Computed values

Calculations on a single Ru adatom on the W(110) surface whose outermost layer is one-quarter Co with DFT (PBEsol) (remark: the same calculation in r2SCAN+rVV10 missed its lab check on metal adatoms; the added element's arrangement is assumed) yield an adatom binding energy relative to the free atom (negative = bound) of -7.559 eV.
Calculations on a single Cu adatom on the Mo(110) surface whose outermost layer is one-quarter Mg with RPBE (remark: the same calculation in r2SCAN+rVV10 missed its lab check on metal adatoms; the added element's arrangement is assumed) yield an adatom binding energy relative to the free atom (negative = bound) of -3.092 eV.
With RPBE, we obtain for one Cu ad-atom on Cu(100), θ_Cl = 1/4 (remark: the same calculation in r2SCAN+rVV10 missed its lab check on metal adatoms; the added element's arrangement is assumed) an adatom binding energy relative to the free atom (negative = bound) of -2.651 eV.
With DFT (PBEsol), we obtain for an adsorbed Ir monomer on Ta(110) stretched biaxially by 1.5% (remark: the same calculation in r2SCAN+rVV10 missed its lab check on metal adatoms) an adatom binding energy relative to the free atom (negative = bound) of -9.018 eV.
With RPBE, we obtain for a single Ta adatom on H/Ru(0001) (θ_H = 1 ML in fcc hollows) (remark: the same calculation in r2SCAN+rVV10 missed its lab check on metal adatoms; the adatom is metastable, as it's lower once it enters or rearranges the surface) an adatom binding energy relative to the free atom (negative = bound) of -5.136 eV.
Calculations on a lone Ir adatom on a single pseudomorphic Ir layer supported on Rh(111) with RPBE (remark: the same calculation in r2SCAN+rVV10 missed its lab check on metal adatoms; the added element's arrangement is assumed) yield an adatom binding energy relative to the free atom (negative = bound) of -4.829 eV.
With RPBE, we obtain for a single Mo adatom on the Co(0001) surface whose outermost layer is one-quarter Au (remark: the same calculation in r2SCAN+rVV10 missed its lab check on metal adatoms; functionals disagree on its spin; the added element's arrangement is assumed) an adatom binding energy relative to the free atom (negative = bound) of -3.625 eV.